{"formula": "BaMg2O3", "sg": "Immm, no. 71", "case": "+1.6% equibiaxial strain in (100)", "xc": "PBE0", "calculated smallest valence-to-conduction band gap at the same k-point [eV]": 5.526}